First-principles data

TiMoNi (space group I4mm)
functional: DFT-r2SCAN
resistivity from phonons at 300 K (in the basal plane): 32.39 μΩ cm
resistivity from phonons at 300 K (along c): 33.39 μΩ cm
electron-phonon coupling constant λ: 0.490
electrons' mean free path at 300 K: 4.674 nm

Nb<sub>2</sub>Ga (space group I4/mmm)
functional: DFT-r2SCAN
resistivity from phonons at 300 K (in the basal plane): 66.84 μΩ cm
resistivity from phonons at 300 K (along c): 39.30 μΩ cm
electron-phonon coupling constant λ: 0.636
electrons' mean free path at 300 K: 2.211 nm